DFT results

B31 NiSi, interstitial H atom (H_i), in the lowest-energy configuration along its migration path | DFT (PBEsol) (remark: not checked against measurements) | lowest eigenvalue of the elastic dipole tensor (positive for lattice expansion) 2.3 eV | intermediate principal elastic dipole component (sign convention: positive = expansive) 3.9 eV | highest principal component of the elastic dipole tensor, P_max (positive for expansion of the host) 4.8 eV
the first transition state in the aqueous cleavage of the Ge-F bond of [GeF4-F]⁻ by water (helped by HF), 3 further explicit waters, etchant at 1 mol/L, associative path; at this point: Ge-O forms | ωB97M-V/SMD//B3LYP-D4 | Ge-F WBO (bond to leaving group) 0.58 | IAO charge on the central Ge atom 1.96 e | IAO-derived partial atomic charge on the F being displaced -0.60 e | Wiberg bond order of the Ge–O bond being formed 0.03